First-principles data

DFT (PBEsol) predicts that a substitutional Cl impurity at the N site in epsilon-TaN (space group P-62m, No. 189) (1 in 18) has a substitution energy of 6.34 eV.
r2SCAN+SOC predicts that a substitutional Mg impurity at the Pd site in PdSe2 (space group Pa-3, No. 205) (1 in 8) has an electronic density of states near the Fermi level (within about 0.4 eV) of 0.530 states/eV per atom.
hybrid DFT (HSE06) gives the Ir2Ni (0 0 1) surface (space group Pnma, No. 62) (7.9 Å film) a work function Φ of 5.13 eV.
hybrid DFT (HSE06) gives the UAu2Al2 (1 1 0) surface (space group Cmme, No. 67) (4.3 Å film) (remark: not the ground state) a theoretical band gap Eg of 0.00 eV.
DFT (r2SCAN) gives neutral antisite Zr on the Ga sublattice in Zr5Ga2Sb (space group Fmmm, No. 69) (32-atom cell) an avg. 1NN radial relaxation around the defect (+ outward, − inward) of 0.066 Å and a greatest distance moved by any host atom of 0.209 Å.
SevenNet-0 (machine-learned potential) predicts that VFe2Pt3 (space group P4/mmm, No. 123) has a cell volume per atom of 13.8 Å3/atom.
SevenNet-0 (machine-learned potential) predicts that the V2MoMn (1 1 0) surface (space group F-43m, No. 216) (8.3 Å film) has a specific surface energy of 2.78 J m⁻².
HISS predicts that the (110) surface of Fe2CoPtB2 (space group Fmm2) (7.4 Å film) (remark: doubtful: the run may have ended in a false, metastable or unconverged electronic or spin state) has a magnetization M of 1.22 μB per atom.